Computed values

In the lab, BeO (P63mc) shows a cohesive energy of 6.12 eV per atom (heats of formation). When beta-BeO is calculated with diffusion Monte Carlo on cohesion (with LDA's fixed nodes), the cohesive energy by diffusion Monte Carlo is 6.06 eV per atom. When triclinic Cu3PdP4O14 (P-1, triclinic) is calculated with r2SCAN+rVV10, the density is 4.17 g/cm³, the energy above competing phases is 4 meV/atom and the cohesive energy is 5.03 eV/atom. We ran r2SCAN+U on monoclinic LiFeSO4F (C2/c, monoclinic) and found that its volume is 11 Å³ per atom. When the (10-12) surface of TlBiSe2 (P63/mmc) is calculated with r2SCAN+rVV10, the surface energy is 0.4 J/m². We ran r²SCAN on hexagonal Mo9Si (P6_3/mmc, hexagonal) and found that its volume is 16 Å³ per atom. When monoclinic WBiO4 (P2_1, monoclinic) is calculated with r2SCAN+U (remark: the magnetic order is undecided), the magnetic moment is 0.2 μB per atom. We ran r2SCAN+rVV10 on trigonal CoC (P-3m1, trigonal) and found that its density is 6.15 g/cm³, its energy above competing phases is 33 meV/atom, its cohesive energy is 6.32 eV/atom and its states at Fermi level is 0.34 per eV per atom. We ran r2SCAN+U on monoclinic Fe8NiZn3O16 (C2, monoclinic) and found that its largest atomic moment is 4.01 μB, its magnetisation is 0.00 T and its lead of parallel spins over the best other order is -23 meV per magnetic atom. When tetragonal ScCu5O4 (P4/mmm, tetragonal) is calculated with r²SCAN, the calculated band gap is 0.0 eV. When LiCuS (P63/mmc) is calculated with r²SCAN, the formation energy is -0.8 eV per atom. When monoclinic MgYLaO4 (P2_1/m, monoclinic) is calculated with r²SCAN, the formation energy is -3.5 eV per atom. When Mg3Ni3Fe2O9 (P31m) is calculated with r2SCAN+U, the largest atomic moment is 4.00 μB, the magnetisation is 0.28 T and the lead of parallel spins over the best other order is -58 meV per magnetic atom. We ran r²SCAN on triclinic Al2Si2O7 (P-1, triclinic) and found that its calculated band gap is 6.6 eV. We ran r2SCAN+rVV10 on MnS (R-3m) and found that its net moment per magnetic atom with spins free to turn is 0.00 μB. When rhombohedral TiGeF6 (R3, rhombohedral) is calculated with r²SCAN, the volume is 16 Å³ per atom. When Fe2AlO4 (Imma) is calculated with r2SCAN+U, the formation energy is -2.2 eV per atom.